crystal	symmetry	case	method	average outward displacement of the defect's nearest neighbors [Å]	largest displacement magnitude among host-lattice atoms [Å]
zirconium titanium molybdenum carbide Zr3TiMoC5	#8	neutral Mo_Zr center (site 1 of 3), 30-atom cell	DFT-PBEsol	-0.078	0.135
Ba2MgAg3Zn4	P-4m2	neutral Ag vacancy (4-fold site), 30-atom cell	DFT-r2SCAN	0.104	0.266
W7MoN8	P2	neutral W vacancy (site 3 of 4), 32-atom cell	DFT-r2SCAN	0.067	0.133
Nb5WC3	P3m1	neutral Nb-on-W antisite, 36-atom cell	DFT-r2SCAN	0.029	0.031